DFT results

BaSr₃Ti₄O₁₂ in P4/mmm | DFT (PBEsol) | minimum optical phonon frequency ω_min at the Γ point (imaginary modes negative) -113.6 cm-1 | mean high-frequency relative permittivity 6.413 | direction-averaged n(0) 2.532 | birefringence (n_e − n_o) 0.002
LaRhNiGa₂ in I4̄m2 | DFT (PBEsol) | minimum optical phonon frequency ω_min at the Γ point (imaginary modes negative) 107.5 cm-1 | ρ_ab (phonon-limited, 300 K) 53.77 μΩ-cm | 300 K lattice-scattering resistivity along c 19.18 μΩ-cm | λ_e-ph 0.585 | electronic mean free path at T = 300 K 4.312 nm
CdSnZn₂Te₄ in I4̄, -0.75% [001] uniaxial strain | PET-OMat-S (machine-learned potential) | minimum optical phonon frequency ω_min at the Γ point (imaginary modes negative) 41.05 cm-1
LaScIn₂N₄ in C2/m | DFT (r2SCAN) | minimum optical phonon frequency ω_min at the Γ point (imaginary modes negative) 100.4 cm-1